Q: What does r²SCAN give for ordered Sn$_{0.5}$Si$_{0.5}$O$_{2}$ [No. 9] (under +4.5% shear between [001] and [010])?
A: The energy relative to the unstrained cell is 0.520 meV/atom and the shear stress is 0.262 GPa.

Q: What does rigid-ion Morse (force field) give for Rh2O3(II)-type Fe$_{2}$O$_{3}$ [No. 60] (-0.75% equibiaxial strain in (100))?
A: The energy relative to the unstrained cell is 1.493 meV/atom and the mean in-plane stress, positive in tension is -3.466 GPa.

Task: estimate the MACE-MPA-0 (machine-learned potential) result for Rb3CrTe4 [I-43m] (-0.5% biaxial strain in the (001) plane).
Answer: energy relative to the unstrained cell 0.166 meV/atom and mean in-plane stress, positive in tension -0.120 GPa

Q: What does GGA-PBEsol give for Ba$_{2}$Bi$_{2}$O$_{5}$ [No. 46] (-4.5% equibiaxial strain in (001))?
A: The energy relative to the unstrained cell is 35.62 meV/atom and the mean in-plane stress, positive in tension is -6.856 GPa.

Task: estimate the PET-OMat-S (machine-learned potential) result for Hf$_{3}$Zr$_{2}$CrN$_{6}$ [No. 10] (+1% axial strain in the [100] direction).
Answer: energy relative to the unstrained cell 0.947 meV/atom and uniaxial stress, positive in tension 2.704 GPa

Task: estimate the PET-OMAD-S (machine-learned potential) result for CoCuAl$_{2}$ [No. 139] (+2% axial strain in the [110] direction).
Answer: energy relative to the unstrained cell 1.050 meV/atom and uniaxial stress, positive in tension 1.348 GPa

Q: What does PET-OMat-S (machine-learned potential) give for Li$_{2}$CdSTe [No. 156] (+3% equibiaxial strain in (0001))?
A: The energy relative to the unstrained cell is 7.928 meV/atom and the mean in-plane stress, positive in tension is 1.786 GPa.

Task: estimate the SevenNet-0 (machine-learned potential) result for V$_{3}$Ru$_{2}$ [No. 123] (+2% equibiaxial strain in (110)).
Answer: energy relative to the unstrained cell 9.121 meV/atom and mean in-plane stress, positive in tension 5.059 GPa

Q: What does MACE-MPA-0 (machine-learned potential) give for Fe3B [Pnma] (+1.5% uniaxial strain along [001])?
A: The energy relative to the unstrained cell is 1.458 meV/atom and the uniaxial stress, positive in tension is 3.165 GPa.

Task: estimate the MACE-MPA-0 (machine-learned potential) result for ordered W$_{0.5}$Mo$_{0.5}$PSb [Cm, monoclinic] (-1.2% (001) biaxial strain).
Answer: energy relative to the unstrained cell 3.327 meV/atom and mean in-plane stress, positive in tension -2.508 GPa

Task: estimate the LDA result for NaSrSb [No. 194] (+0.5% axial strain in the [1$\bar{1}$00] direction).
Answer: energy relative to the unstrained cell 0.043 meV/atom and uniaxial stress, positive in tension 0.095 GPa

Q: What does GGA-PBEsol give for ordered Ta$_{0.5}$Nb$_{0.5}$W$_{3}$ [No. 123] (+2% equibiaxial strain in (001))?
A: The energy relative to the unstrained cell is 19.01 meV/atom and the mean in-plane stress, positive in tension is 10.33 GPa.

Task: estimate the PET-OMat-S+D3(BJ) (machine-learned potential) result for ZrPtS4 [P2/m] (+1% uniaxial strain along [001], other dimensions held).
Answer: energy relative to the unstrained cell 0.649 meV/atom and uniaxial stress, positive in tension 0.990 GPa

Q: What does MACE-MPA-0 (machine-learned potential) give for infinite-layer LaNiO$_{2}$ (+0.8% axial strain in the [001] direction)?
A: The energy relative to the unstrained cell is 0.374 meV/atom and the uniaxial stress, positive in tension is 1.073 GPa.

Task: estimate the GGA-PBEsol result for Ba$_{2}$YFe$_{3}$O$_{8}$ [No. 123] (-0.75% equibiaxial strain in (100)) (remark: doubtful).
Answer: energy relative to the unstrained cell 1.178 meV/atom and mean in-plane stress, positive in tension -1.911 GPa

Task: estimate the GGA-PBEsol result for LaSeF [P63/mmc] (+2% biaxial strain in the (0001) plane, other dimensions held).
Answer: energy relative to the unstrained cell 11.57 meV/atom and mean in-plane stress, positive in tension 4.555 GPa

Task: estimate the vdW-DF-cx result for AlNbO$_{4}$ [No. 18] (+1% equibiaxial strain in (100)).
Answer: energy relative to the unstrained cell 2.167 meV/atom and mean in-plane stress, positive in tension 3.308 GPa

Task: estimate the r²SCAN result for Li$_{6}$UO$_{6}$ [No. 166] (+1% equibiaxial strain in (0001)).
Answer: energy relative to the unstrained cell 1.335 meV/atom and mean in-plane stress, positive in tension 1.848 GPa

Task: estimate the EAM (force field) result for Ag$_{3}$Cu$_{5}$ [No. 10] (+1.5% equibiaxial strain in (001)).
Answer: energy relative to the unstrained cell 0.488 meV/atom and mean in-plane stress, positive in tension 0.331 GPa

Task: estimate the r²SCAN result for zircon ScVO$_{4}$ (+1% equibiaxial strain in (001)).
Answer: energy relative to the unstrained cell 1.800 meV/atom and mean in-plane stress, positive in tension 2.718 GPa

Q: What does r²SCAN give for Ag$_{6}$GeSO$_{8}$ [No. 141] (+1% biaxial (001) strain at constant perpendicular cell length)?
A: The energy relative to the unstrained cell is 0.976 meV/atom and the mean in-plane stress, positive in tension is 1.585 GPa.

Task: estimate the PET-MAD-S 1.6+D3(BJ) (machine-learned potential) result for X2-Sc2SiO5 [C2/c] (+1.5% biaxial strain in the (001) plane).
Answer: energy relative to the unstrained cell 3.835 meV/atom and mean in-plane stress, positive in tension 3.409 GPa

Q: What does GGA-PBEsol give for Sn2Pb3Si3 [Amm2] (+1.5% biaxial strain in the (001) plane, other dimensions held)?
A: The energy relative to the unstrained cell is 4.126 meV/atom and the mean in-plane stress, positive in tension is 1.397 GPa.

Q: What does GGA-PBEsol give for Zn$_{7}$HgSe$_{7}$Te [No. 156] (+2% axial strain in the [0001] direction)?
A: The energy relative to the unstrained cell is 2.760 meV/atom and the uniaxial stress, positive in tension is 1.898 GPa.

Q: What does PET-OMAD-S (machine-learned potential) give for BiTeS [No. 12] (+2% biaxial (001) strain at constant perpendicular cell length)?
A: The energy relative to the unstrained cell is 4.442 meV/atom and the mean in-plane stress, positive in tension is 1.121 GPa.

Q: What does SevenNet-l3i5 (machine-learned potential) give for Ru$_{2}$Hf$_{2}$C$_{3}$ [No. 12] (+1.5% axial strain in the [001] direction)?
A: The energy relative to the unstrained cell is 1.223 meV/atom and the uniaxial stress, positive in tension is 2.027 GPa.

Q: What does PET-MAD-S 1.6 (machine-learned potential) give for NaFeAlH$_{6}$ [No. 149] (+0.75% equibiaxial strain in (0001))?
A: The energy relative to the unstrained cell is 0.577 meV/atom and the mean in-plane stress, positive in tension is 1.362 GPa.

Task: estimate the GFN1-xTB (tight binding) result for ordered Si$_{0.5}$Sn$_{0.5}$ [No. 91] (under +3.6% shear between [100] and [001]).
Answer: energy relative to the unstrained cell -7.932 meV/atom and shear stress -0.105 GPa

Task: estimate the PET-OMat-S (machine-learned potential) result for Ir3Ge7-type Mo$_{3}$Sb$_{7}$ (-1% axial strain in the [001] direction).
Answer: energy relative to the unstrained cell 0.938 meV/atom and uniaxial stress, positive in tension -1.345 GPa

Q: What does CHGNet 0.3.0 (machine-learned potential) give for V$_{5}$Ge$_{3}$ [No. 193] (-3% equibiaxial strain in (0001))?
A: The energy relative to the unstrained cell is 15.47 meV/atom and the mean in-plane stress, positive in tension is -6.572 GPa.

Task: estimate the PET-OMAD-S+D3(BJ) (machine-learned potential) result for orthorhombic BaSi$_{2}$ (+1.5% equibiaxial strain in (010)).
Answer: energy relative to the unstrained cell 2.380 meV/atom and mean in-plane stress, positive in tension 0.964 GPa

Q: What does PET-OMat-S (machine-learned potential) give for Y$_{4}$HfZr$_{3}$O$_{14}$ [No. 166] (-3% equibiaxial strain in (0001))?
A: The energy relative to the unstrained cell is 23.89 meV/atom and the mean in-plane stress, positive in tension is -10.09 GPa.